Calculated properties

Co3SeSn2S [R3m] by SevenNet-l3i5 (machine-learned potential) -> lowest optical phonon at the zone centre (negative if imaginary) 65.03 cm⁻¹